Simulation summary

At the PET-OMat-S (machine-learned potential) level, RhNiCuAl in Pmmm shows a lowest optical-branch frequency at the BZ center (negative for an imaginary mode) of 85.47 cm⁻¹.

At the PET-OMAD-S+D3(BJ) (machine-learned potential) level, C₅H₄N₂O₂ in P2₁/m (under an applied pressure of 2 GPa) shows a lowest optical-branch frequency at the BZ center (negative for an imaginary mode) of 52.18 cm⁻¹.

At the optB88-vdW level, N₂TaW in P6̄m2 ((0001) in-plane biaxial strain of -3.6%) shows a lowest optical-branch frequency at the BZ center (negative for an imaginary mode) of 132.4 cm⁻¹.

At the PET-OMat-S (machine-learned potential) level, MnFe14Co in Cmmm shows a lowest optical-branch frequency at the BZ center (negative for an imaginary mode) of 112.7 cm⁻¹.

According to PET-OMat-S (machine-learned potential), B₄CrW in P6/mmm has a lowest optical-branch frequency at the BZ center (negative for an imaginary mode) of -33.21 cm⁻¹.

According to PBEsol, AlN₄PZn₂ in I4̄ has a lowest optical-branch frequency at the BZ center (negative for an imaginary mode) of 175.3 cm⁻¹, a mean electronic dielectric constant ε∞ of 5.206, a polarization-averaged long-wavelength refractive index of 2.282 and a birefringence (ne − no) of -0.039.

According to PBEsol, UCo2Ge2 in I4/mmm has a lowest optical-branch frequency at the BZ center (negative for an imaginary mode) of 99.73 cm⁻¹.

According to HSE06, Al2ZrO5 in Cmcm has a lowest optical-branch frequency at the BZ center (negative for an imaginary mode) of -65.04 cm⁻¹.

According to PET-OMat-S (machine-learned potential), C₃N₃Ta₄V₂ in P3m1 has a lowest optical-branch frequency at the BZ center (negative for an imaginary mode) of 58.58 cm⁻¹.

According to PBEsol, LiNbRuSi in F4̄3m has a lowest optical-branch frequency at the BZ center (negative for an imaginary mode) of 237.6 cm⁻¹.

At the PBEsol level, H₆LiMnTl₂ in P3̄m1 shows a lowest optical-branch frequency at the BZ center (negative for an imaginary mode) of -62.71 cm⁻¹.

At the SevenNet-0 (machine-learned potential) level, CrFe₂Ni₅ in I4/mmm shows a lowest optical-branch frequency at the BZ center (negative for an imaginary mode) of 107.8 cm⁻¹.

According to MACE-MPA-0 (machine-learned potential), Hf₂N₅TiVW in Imm2 has a lowest optical-branch frequency at the BZ center (negative for an imaginary mode) of -100.0 cm⁻¹.

According to PET-MAD-S 1.6 (machine-learned potential), Al₅As₂N₂P in R3m has a lowest optical-branch frequency at the BZ center (negative for an imaginary mode) of 59.43 cm⁻¹.

According to PET-OMAD-S (machine-learned potential), Al₃Cd₂GaTe₈ in C2 has a lowest optical-branch frequency at the BZ center (negative for an imaginary mode) of 35.02 cm⁻¹.

At the HSE06 level, AlInMn₂ in P4/mmm shows a lowest optical-branch frequency at the BZ center (negative for an imaginary mode) of 127.0 cm⁻¹.

At the PBEsol level, Bi₄LiO₁₄Sb₃ in C2/c shows a lowest optical-branch frequency at the BZ center (negative for an imaginary mode) of 48.81 cm⁻¹, a mean electronic dielectric constant ε∞ of 5.620 and a polarization-averaged long-wavelength refractive index of 2.371.

According to PBEsol, Ba2ScBiO6 in Fm-3m has a lowest optical-branch frequency at the BZ center (negative for an imaginary mode) of -70.71 cm⁻¹.

According to PET-OMat-S (machine-learned potential), Co₆GeNi in P6̄m2 has a lowest optical-branch frequency at the BZ center (negative for an imaginary mode) of 115.2 cm⁻¹.

At the PBEsol level, Al₂C₂Cr₃Mo in P3m1 shows a lowest optical-branch frequency at the BZ center (negative for an imaginary mode) of 93.09 cm⁻¹.

At the PBEsol level, Al₅Pd₃ in Pmmm shows a lowest optical-branch frequency at the BZ center (negative for an imaginary mode) of 53.32 cm⁻¹.

At the PBEsol level, In4P2NSb in Pmm2 shows a lowest optical-branch frequency at the BZ center (negative for an imaginary mode) of 38.40 cm⁻¹.

At the PET-OMAD-S+D3(BJ) (machine-learned potential) level, GaSeTeTl in R3m shows a lowest optical-branch frequency at the BZ center (negative for an imaginary mode) of 18.94 cm⁻¹.

At the rVV10 level, C₆H₃I₃ in P2₁2₁2₁ (under an applied pressure of 6 GPa) shows a lowest optical-branch frequency at the BZ center (negative for an imaginary mode) of 36.87 cm⁻¹.

According to PET-OMat-S (machine-learned potential), Ti3Cr5 in Im-3m has a lowest optical-branch frequency at the BZ center (negative for an imaginary mode) of 127.3 cm⁻¹.

At the PBEsol level, Zr3GaC in Pm-3m shows a lowest optical-branch frequency at the BZ center (negative for an imaginary mode) of 120.0 cm⁻¹.

At the MACE-MPA-0 (machine-learned potential) level, Co₄Fe₃Ga in P4/mmm shows a lowest optical-branch frequency at the BZ center (negative for an imaginary mode) of 141.9 cm⁻¹.

At the SevenNet-l3i5 (machine-learned potential) level, Cu₆NbPS₈ in P4̄m2 shows a lowest optical-branch frequency at the BZ center (negative for an imaginary mode) of 38.87 cm⁻¹.

According to PET-OMat-S (machine-learned potential), beta-manganese pyrovanadate has a lowest optical-branch frequency at the BZ center (negative for an imaginary mode) of 30.75 cm⁻¹.

At the SevenNet-l3i5 (machine-learned potential) level, CdO₈Pd₄ in R3̄m shows a lowest optical-branch frequency at the BZ center (negative for an imaginary mode) of 32.59 cm⁻¹.

According to MACE-MPA-0 (machine-learned potential), Sc4NiPt2Pd in R-3m has a lowest optical-branch frequency at the BZ center (negative for an imaginary mode) of 48.98 cm⁻¹.

At the PET-OMat-S (machine-learned potential) level, Co₂Sb₃ in R3̄c shows a lowest optical-branch frequency at the BZ center (negative for an imaginary mode) of 70.33 cm⁻¹.